Calculated properties

Calculations on Cu2RbTaTe4 in Ama2 (ion: Cu, by: vacancy, directions: 1) with a search for hops corrected in HSE06 (with a learned potential, which alone relaxed some or all structures) yield a HSE06 hybrid-functional diffusion barrier of copper vacancies along the easiest route of 0.77 eV.
Calculations on As2Cu5O10 in P-1 with HSE06 (on a learned potential's structures, which DFT didn't relax again where its forces were small, with any size correction from that potential's own relaxations, and in HSE06's lattice) (remark: here with no correction for the supercell's size) yield a HSE06 hybrid-functional diffusion barrier of copper vacancies along the easiest route of 0.82 eV.